NbSeS in P-6m2 was studied in GGA-PBE (remark: doubtful), where its average DOS within approximately ±0.4 eV of the Fermi level equals 0.695 states/eV per atom. Within HSE06@PBE, ordered Mg0.375Zn0.625O in Pm (Pm chemical order, 54% hetero-pairs) is found to have a computed band gap of 3.47 eV.